According to DFT (PBEsol), Mg$_{2}$AuInS$_{4}$ (I$\bar{4}$2m, #121) (+1% biaxial strain in the (001) plane) has a volume of 23 Å³/atom.
According to r2SCAN meta-GGA, HgZn3S4 (P3m1) (remark: without LO-TO splitting) has a highest zone-center phonon frequency of 340 cm-1.
At the GW (G0W0@HSE06) level, wurtzite zinc selenide (-1.5% uniaxial strain along [1-100]) shows a calculated band gap of 2.8 eV. In the lab, unstrained ZnSe (wurtzite, P63mc) shows a band gap of 2.8 eV.
At the DFT (PBEsol) level, ScZrTaO6 (P42nm) (at 10 GPa) shows a volume of 12 Å³/atom.
At the SCAN level, Li$_{3}$ReH$_{6}$ (Fm$\bar{3}$m, #225) (remark: doubtful: it includes the strain energy of another functional's geometry) shows a formation energy of -0.1 eV/atom.
At the r2SCAN meta-GGA level, Ca$_{3}$HfMoO$_{7}$ (I4mm, #107) shows a formation energy of -3.1 eV/atom.
According to DFT (PBEsol), Zr$_{3}$Au$_{2}$In (P4/mmm, #123) (+1% uniaxial strain along [001]) (remark: doubtful) has an energy relative to the unstrained cell of 0.612 meV/atom.
At the r2SCAN meta-GGA level, HfTaRu2O8 (C2/m) shows a mean distance from the Ru site to its 6 nearest neighbours of 2.018 Å.
According to rSCAN, YAgCuCd (F$\bar{4}$3m, #216) has a density of states within about 0.2 eV of the Fermi level of 0.662 states/eV per atom and a mean Fermi velocity of 5.219 10⁵ m/s.
According to DFT (PBEsol), stannite-type Cu$_{2}$HgGeS$_{4}$ (-2% uniaxial strain along [100]) (remark: doubtful: the gap is so narrow that the bands may be crossed or inverted) has a calculated band gap of 0.0 eV. Experiment gives unstrained Cu2HgGeS4 (high-temperature orthorhombic, Pmn21) a band gap of 1.6 eV.
At the DFT (PBEsol) level, TaFe$_{7}$ (Fm$\bar{3}$m, #225) (on the lattice of TaPd7) shows a calculated band gap of 0.0 eV.
At the DFT (PBEsol) level, Co$_{8}$NiPt (P3m1, #156) shows a density of 10.92 g/cm³, a mean distance to the nearest neighbour of 2.426 Å, a lattice constant a of 2.524 Å, a lattice constant c of 19.99 Å and a mean distance from the Pt site to its 12 nearest neighbours of 2.588 Å.